{"compound": "pristine (100) face of TiN", "system": "ordered monolayer of the thiol C11H25NS (R-SH → RS* + ½ H2, R = 11-aminoundecyl)", "method": "r²SCAN+rVV10 on rev-vdW-DF2 geometries", "remark": "this kind of calculation missed its lab check", "packing density with the lowest energy per molecule (out of 3.2, 3.74 and 4.48) [molecules/nm²]": 3.20}
{"compound": "bare Ag(111) surface", "system": "ordered monolayer of the carboxylic acid C8H8O2 (R-COOH → RCOO* + ½ H2, R = benzyl)", "method": "optB88-vdW on rev-vdW-DF2 geometries", "remark": "this kind of calculation missed its lab check", "packing density with the lowest energy per molecule (out of 3.47, 3.97 and 4.63) [molecules/nm²]": 3.47}
{"compound": "bare Ru(10-10) surface", "system": "ordered monolayer of the thiol C8H18S (R-SH → RS* + ½ H2, R = octyl)", "method": "BEEF-vdW on rev-vdW-DF2 geometries", "remark": "this kind of calculation missed its lab check", "packing density with the lowest energy per molecule (out of 3.49 and 4.36) [molecules/nm²]": 4.36}
{"compound": "bare GaN(10-10)", "system": "ordered monolayer of the thiol C6HF5S (R-SH → RS* + H*, R = pentafluorophenyl, H* on a surface anion)", "method": "optB88-vdW on rev-vdW-DF2 geometries", "remark": "this kind of calculation missed its lab check", "packing density with the lowest energy per molecule (out of 2.43, 3.04 and 4.06) [molecules/nm²]": 3.04}
{"compound": "clean anatase TiO2(101) surface", "system": "ordered monolayer of the thiol C11H25NS (R-SH → RS* + H*, R = 11-aminoundecyl, H* on a surface anion)", "method": "rev-vdW-DF2", "remark": "this kind of calculation missed its lab check; at one density or more, protons moved, so the layer isn't quite the equation's product", "packing density with the lowest energy per molecule (out of 2.58, 3.45 and 5.17) [molecules/nm²]": 2.58}
{"compound": "bare Cu(110) surface", "system": "ordered monolayer of the amine C4H11N (R-NH2 → RNH2*, R = butyl)", "method": "r²SCAN+rVV10 on rev-vdW-DF2 geometries", "remark": "this kind of calculation missed its lab check", "packing density with the lowest energy per molecule (out of 3.72, 4.46 and 5.58) [molecules/nm²]": 3.72}
{"compound": "bare tetragonal SrTiO3(001), TiO2-ended", "system": "ordered monolayer of the carboxylic acid C5H10O2 (R-COOH → RCOO* + H*, R = butyl, H* on a surface anion)", "method": "optB88-vdW on rev-vdW-DF2 geometries", "remark": "this kind of calculation missed its lab check", "packing density with the lowest energy per molecule (out of 3.3 and 4.95) [molecules/nm²]": 3.30}
{"compound": "Si(111), with one OH on each top Si atom", "system": "ordered monolayer of the aminosilane C22H49NSi (O-H* + R-SiMe2(NMe2) → O-SiMe2R* + HNMe2, R = octadecyl)", "method": "r²SCAN+rVV10 on rev-vdW-DF2 geometries", "remark": "this kind of calculation missed its lab check", "packing density with the lowest energy per molecule (out of 2.23, 2.61 and 3.13) [molecules/nm²]": 2.61}
{"compound": "bare monoclinic HfO2(001)", "system": "ordered monolayer of the phosphonic acid C11H23O3P (R-PO(OH)2 → RPO3H* + H*, R = undec-10-enyl, H* on a surface anion)", "method": "BEEF-vdW on rev-vdW-DF2 geometries", "remark": "this kind of calculation missed its lab check; at one density or more, includes a rearrangement of the surface; at one density or more, protons moved, so the layer isn't quite the equation's product", "packing density with the lowest energy per molecule (out of 2.53 and 3.79) [molecules/nm²]": 2.53}
{"compound": "pristine (100) face of ZrN", "system": "ordered monolayer of the phosphonic acid C8H19O3P (R-PO(OH)2 → RPO3H* + ½ H2, R = octyl)", "method": "rev-vdW-DF2", "remark": "this kind of calculation missed its lab check", "packing density with the lowest energy per molecule (out of 3.18, 3.82 and 4.77) [molecules/nm²]": 3.18}
{"compound": "pristine (110) face of RuAl", "system": "ordered monolayer of the amine C12H27N (R-NH2 → RNH2*, R = dodecyl)", "method": "BEEF-vdW on rev-vdW-DF2 geometries", "remark": "this kind of calculation missed its lab check; r2SCAN+rVV10's magnetism here may be an artefact", "packing density with the lowest energy per molecule (out of 3.19, 3.99 and 5.32) [molecules/nm²]": 3.19}
{"compound": "bare AlN(10-10)", "system": "ordered monolayer of the thiol C11H22S (R-SH → RS* + H*, R = undec-10-enyl, H* on a surface anion)", "method": "BEEF-vdW on rev-vdW-DF2 geometries", "remark": "this kind of calculation missed its lab check", "packing density with the lowest energy per molecule (out of 2.59, 3.24 and 4.32) [molecules/nm²]": 3.24}